First-principles data

Within r2SCAN meta-GGA, a (110)-oriented film of IrCoAl2 (with a thickness of about 10 Å) is found to have a density of states within about 0.2 eV of the Fermi level of 0.360 states/eV per atom, a spin polarisation near the Fermi level of -26.33 % and a largest spin moment on one atom of 1.172 μB.

Within SOGGA, Ta2Co6B (Fm-3m) is found to have a density of states within about 0.2 eV of the Fermi level of 0.653 states/eV per atom, a spin polarisation near the Fermi level of -31.08 % and a largest spin moment on one atom of 0.163 μB.

Within rev-vdW-DF2, a (001) film of MoIrAl (about 11 Å thick ({10-10} on the underlying hexagonal axes), with Ru for the outermost Al) is found to have a density of states within about 0.2 eV of the Fermi level of 1.163 states/eV per atom, a spin polarisation near the Fermi level of 1.14 % and a largest spin moment on one atom of 0.393 μB.

Within vdW-DF-cx, a (100) film of HfNbAg (about 8 Å thick) is found to have a density of states within about 0.2 eV of the Fermi level of 0.824 states/eV per atom.

A (110)-oriented film of YAuAgIn (ca. 10 Å thick, outermost silver exchanged for cadmium) was studied in vdW-DF-C09, where its density of states within about 0.2 eV of the Fermi level equals 0.541 states/eV per atom.

A (11-20) film of CuIrS2 (about 14 Å thick (on the ordered crystal's own axes), with Ru for the outermost Ir) was studied in DFT (PBEsol), where its density of states within about 0.2 eV of the Fermi level equals 0.321 states/eV per atom.

MoPt5(010) surface (Cmmm, #65) (11.8 Å thick layer) was studied in r2SCAN meta-GGA, where its density of states within about 0.2 eV of the Fermi level equals 1.213 states/eV per atom.

Mg3Si2(100) surface (P4_32_12, #96) (5.2 Å thick layer) was studied in DFT-LDA, where its density of states within about 0.2 eV of the Fermi level equals 0.264 states/eV per atom.

Within HSE06 hybrid DFT, Pt4CuAl3 (Fmmm) is found to have a density of states within about 0.2 eV of the Fermi level of 0.158 states/eV per atom.

Within DFT (PBEsol), Mg3YSc3(0001) surface (P6_3/m, #176) (10.5 Å thick layer) is found to have a density of states within about 0.2 eV of the Fermi level of 1.756 states/eV per atom.

Within DFT-LDA, AgCuNiSn(010) surface (Ama2, #40) (8.9 Å thick layer) (remark: doubtful) is found to have a density of states within about 0.2 eV of the Fermi level of 0.521 states/eV per atom.

A (010)-oriented film of Au3In2Sn (thickness ≈ 8 Å, indices referred to the ordered cell, Sb substituted for the outermost In) was studied in DFT (PBEsol) (remark: doubtful), where its density of states within about 0.2 eV of the Fermi level equals 0.430 states/eV per atom.

Within DFT (PBEsol), ZrTi2Ni9(0001) surface (R-3m, #166) (18.7 Å thick layer) is found to have a density of states within about 0.2 eV of the Fermi level of 0.352 states/eV per atom.

Within HSE12s+SOC, a 2D slab of NbVS5 (P2_1/m, #11) (1 layer thick) is found to have a density of states within about 0.2 eV of the Fermi level of 0.162 states/eV per atom.

Within HISS+SOC, the (100) surface of ZrAu3 (Pmmn) (7.2 Å film) is found to have a density of states within about 0.2 eV of the Fermi level of 0.611 states/eV per atom.

Within WC, a (010)-oriented film of Sr4RhAg (thickness ≈ 14 Å, indices referred to the ordered cell, La substituted for the outermost Sr) is found to have a density of states within about 0.2 eV of the Fermi level of 0.857 states/eV per atom.